DFT results

| formula | space group | method | remark | energy of mixing from ZnO2 and ZnSe2 in the Fm-3m structure [meV/atom] |
|---|---|---|---|---|
| Zn4Se5O3 | P-43m | WC | doubtful: it includes the strain energy of another functional's geometry | 133.5 |